DFT results

Q: What does RPBE on r²SCAN geometries give for one impact of a neutral 50 eV Ar atom on hydroxylated monoclinic HfO2(-111), with 2.3 terminal OH, 2.3 bridging OH and 2.3 H2O per nm² (incident along the normal, aimed at a point 0.1 Å from the highest Hf atom, on a line that passes 1.78 Å from O 1.0 Å below the top and 0.10 Å from Hf 2.1 Å below the top, slab at 0 K, at the moment of the greatest force on the projectile) (remark: not checked against measurements; the pseudopotentials make the closest collision's repulsion too high; one trajectory, not a mean)?
A: The potential energy change ΔE$_{pot}$ from the resting slab and far-off projectile is 41.41 eV.

Task: estimate the PBEsol on HSE06 geometries result for Ti on Al's site next to Zr on Al's site in wurtzite AlN (space group P63mc) (charge 0, spin 1, about Cs symmetry, nucleus: Al with 4 N at 1.88 to 1.92 Å, 3.0 Å from the atom with the most spin) (remark: the ground state is unsure).
Answer: aluminum-27 nuclear quadrupole coupling eQV_zz/h 4.23 MHz and ∫(ρ↑ − ρ↓) dV over the atom's Voronoi cell 0.011 electrons

Q: What does ωB97M-V//ωB97X-D3(BJ) give for the gas-phase dissociative ionization e⁻ + Ti(CH2Ph)Cl3 → Ti(CH2Ph)Cl2 + Cl⁺ + 2 e⁻ (remark: not checked against measurements)?
A: The thermochemical threshold at 0 K is 16.70 eV.

Q: What does HISS give for Rh on Hf's site in HfZrO4 (space group Pc) (net spin 0 μB at charge -3 and 1 μB at charge -4, in a metastable form at charge -3) (remark: it has rearranged away from the named sites; a lower electronic state was found; one charge is never the lowest (negative U); such values missed their lab check)?
A: The E$_{abs}$ for electron photoemission to the conduction band from q = -4 (vertical) is 2.60 eV.

Q: What does HSE06 ΔSCF give for an added Al atom (bonded to 4 O at 1.77 to 1.83 Å; 1.7 Å into the orthorhombic Hf0.5Zr0.5O2 from the interface) at an O vacancy with 2 Al in place of Hf and Zr beside it (charge 0; 1.1 Å into the orthorhombic Hf0.5Zr0.5O2 from the interface) in a stack of o-phase Hf$_{0.5}$Zr$_{0.5}$O$_{2}$(100) on an amorphous SiO$_{2}$ layer (remark: atoms' shifts narrowly missed their lab check; one small model of the interface; the alloy is an ordered stand-in)?
A: The core-level Al 2p binding energy (from the valence band maximum of orthorhombic Hf0.5Zr0.5O2, calibrated to one measured line) is 71.79 eV.

Task: estimate the PBEsol + harmonic transition-state theory on rescaled r²SCAN geometries and vibrations result for interstitial bromine diffusion in TiSi$_{2}$ (space group Cmcm, orthorhombic) (Br on the Si site with that atom kicked out in the ground state, along the fastest diffusion direction, [001]) (remark: not checked against measurements; the lowest interstitial has a host atom off its site, which may take a high barrier to reach; the small cell strains the saddle, raising its energy; the barrier for three-dimensional diffusion is at rougher settings; one hop wasn't confirmed by a DFT saddle, so a barrier may be higher; a lower path may have been missed; most of the impurity would be trapped at vacancies, so a measured diffusivity would be lower; reaching this path from the most stable site may cost more).
Answer: log₁₀ D (D in m²/s) at 100 °C -25.8, log₁₀ D (D in m²/s) at 400 °C -17.2, log₁₀ D (D in m²/s) at 800 °C -13.2, diffusion activation energy Q (from the slope of the Arrhenius plot at 400 °C) 1.43 eV and common logarithm of the diffusion frequency factor D₀ in m²/s at 400 °C -6.5

Task: estimate the DD-r²SCAN result for a complex of a hafnium dopant on a silicon site and interstitial copper (Hf$_\text{Si}$–Cu$_\text{i}$) in alpha-quartz SiO$_{2}$ (lowest-energy configuration for each charge state) (remark: not checked against measurements).
Answer: relaxation volume ΔV$_{rel}$ of the +1 charge state, Fermi energy at the valence band edge 28.9 Å^3, relaxation volume for q = +1, E$_{F}$ at the CBM 49.5 Å^3, biaxial strain coefficient of the formation energy ((001) plane, tensile strain positive) in charge state +1, Fermi energy at the valence-band maximum -134 meV/%, dE_f/dε for uniaxial stress ∥ [100] (ε > 0 in tension, q = +1, E$_{F}$ = E$_{VBM}$, min. over orientations) -91 meV/% and max ∂E$_{form}$/∂ε for [100] uniaxial stress, tension positive, maximum taken over orientations, charge state q = +1, ε$_{F}$ = VBM 10 meV/%

Task: estimate the ωB97M-V//r²SCAN+rVV10 result for the reaction ZnEt2 → ZnEt* + Et* (dissociative adsorption) on InP(110) clean surface (1.47 nm² surface cell) (remark: not checked against measurements).
Answer: pre-reaction adsorption energy, negative when bound -1.16 eV, reaction energy relative to the separated reactants -1.49 eV and reaction energy for the lowest-energy site found, from separated reactants to product -1.58 eV

Task: estimate the ωB97M-V/SMD//B3LYP-D4 result for the aqueous cleavage of the Si-C bond of Si(OH)3-CH3 (a cluster model of a low-k organosilicate) by acid hydrolysis with H3O⁺ (4 further explicit waters, etchant at 1 mol/L, an alternative to the lowest path found, direct path with no adduct) (remark: this method missed its lab check; probably too high, as the hydronium must stay beside the bond).
Answer: activation free energy at 25 °C (largest rise from the reactants or any earlier minimum) 173.5 kJ mol⁻¹

Q: What does r²SCAN on r²SCAN+rVV10 geometries give for reacted HCOOH (split into CH2O (on W) and O (on W)) on W(110) slab with a p(2×1) array of O adatoms in threefold-coordinated hollows (½ monolayer) (adsorption density 0.88 nm⁻²) (remark: other products may be lower)?
A: The WF after adsorption is 5.21 eV.

Task: estimate the PBEsol ΔSCF on r²SCAN+rVV10 geometries result for a C atom (in C11H10Co2O5; bonded to O and Co, and to Co of the surface) of the adsorbed product of the step CCTBA → CO* + C11H10Co2O5* (CCTBA dissociates at its Co-C bond) on clean Co(0001) (adsorption density 1.19 nm⁻²) (remark: its lab check passed, but had no case like this; the product may have lower forms).
Answer: BE(C 1s) relative to the Fermi edge with single-line experimental calibration 285.72 eV

Q: What does TASK give for an N vacancy near the interface of SiO2 on the polar faces of Al0.25Ga0.75N (3.9 Å into the Al0.25Ga0.75N from interface 1, the metal face, (0001), of Al0.25Ga0.75N against SiO2, at a site bonded to 2 Al + 2 Ga) (remark: one site in one model; shallow levels aren't counted; includes a wider rearrangement of the stack)?
A: The equilibrium charge state with E$_{F}$ = E$_{VBM}$ of Al$_{0.25}$Ga$_{0.75}$N is 3 e and the q(E$_{F}$ = E$_{CBM}$), Al$_{0.25}$Ga$_{0.75}$N is -1 e.